Simulation summary

compound, symmetry, system, theory, remark, result, experiment
α-VIr, -, -1.5% uniaxial strain along [100], SevenNet-l3i5 (machine-learned potential), doubtful: it relaxed to a cell whose proportions differ from the given one's by over 8%, "E(ε) − E(0) 0.382 meV atom⁻¹; uniaxial stress (+ tensile, − compressive) -0.564 GPa", -
Pb2SnSTe2, P3m1, -, LDA, without LO-TO splitting, highest-frequency Γ mode without LO–TO splitting 180 cm^-1, -
Sc4AuGa3, P4/mmm, -, HSEsol, -, N(E) within ~0.2 eV of EF 0.459 states/eV per atom, -
MgZnO2, P63mc, at 3 GPa, r2SCAN, -, cell length a 3.216 Å; unit cell dimension c 10.36 Å; crystallographic density Dx 4.357 g/cm³; average distance from each atom to its closest neighbor 1.956 Å; smallest first-neighbour distance of oxygen 1.949 Å; largest O–ligand distance in the first coordination shell 1.971 Å, -
Ga4C3, R-3m, +0.8% biaxial strain in the (0001) plane, PET-OMat-S (machine-learned potential), without LO-TO splitting, highest-frequency Γ mode without LO–TO splitting 631 cm^-1, -
CuAgHgSiTe4, I-4, -, HISS, -, "computed direct gap Eg,dir 1.009 eV", -
PbB2ZrS6, R-3, -, SevenNet-l3i5 (machine-learned potential), -, volume per atom 22.7 Å^3/atom, -
MoAuSe4, P2/m, -, r2SCAN, -, volume per atom 23.4 Å^3/atom, -
Ti2Ag3, C2/m, -, SevenNet-l3i5 (machine-learned potential), -, volume per atom 17.2 Å^3/atom, -
CuPtSn8, C222, -, PBEsol, without LO-TO splitting, highest-frequency Γ mode without LO–TO splitting 160 cm^-1, -
Ca3Pd6SnPb2, Immm, -, BEEF-vdW, doubtful: it includes the strain energy of another functional's geometry, formation energy from the elements -0.58 eV/atom, -
Cs2CaMgBi2, P-4m2, -, HSE06, -, "computed direct gap Eg,dir 1.245 eV", -
Ti2Ag, I4/mmm, -, SevenNet-l3i5 (machine-learned potential), -, volume per atom 17.4 Å^3/atom, -
ZrSi2C3, Imm2, -, sX-LDA, -, "computed direct gap Eg,dir 0.763 eV", -
HfTiAu2, P4mm, -, HSE12, -, computed energy band gap 0.00 eV, -
SrMnGe, P4/nmm, -, AM05, -, net magnetization 0.73 μ_B/atom, -
chalcopyrite AgGaTe2, -, +1.2% shear strain between [100] and [001], PET-OMAD-S+D3(BJ) (machine-learned potential), without LO-TO splitting, highest-frequency Γ mode without LO–TO splitting 212 cm^-1, -
CuHg2ScSe4, I-4, on the lattice of CuHg2AlSe4, SevenNet-l3i5 (machine-learned potential), without LO-TO splitting, highest-frequency Γ mode without LO–TO splitting 244 cm^-1, -
CaCdCu4O6, Pmm2, -, r2SCAN, -, bulk modulus K 80 GPa, -
CdIn2Te4, I4/m, -, HSE06, -, computed energy band gap 1.32 eV, "CdIn2Te4 (I-4): band gap 1.15 eV (293 K, indirect, unpolarized, optical absorption)"
Ti4AgZn, P4/mmm, -, MACE-MPA-0 (machine-learned potential), doubtful: it relaxed to a cell whose proportions differ from the given one's by over 8%, volume per atom 16.7 Å^3/atom, -
GaZn2SbSO5, P1, -, r2SCAN, -, lowest optical-branch frequency at the BZ center (negative for an imaginary mode) 72.44 cm^-1, -
SrSiF6, R-3, -, PBEsol, doubtful: it relaxed to a cell whose proportions differ from the given one's by over 8%, lowest optical-branch frequency at the BZ center (negative for an imaginary mode) 54.24 cm^-1; average electronic part of the relative permittivity 1.871; n∞ (orientational average) 1.368; Δn (ne − no) 0.002, -
AgGaGe5, P4/mmm, -, PBEsol, without LO-TO splitting, highest-frequency Γ mode without LO–TO splitting 162 cm^-1, -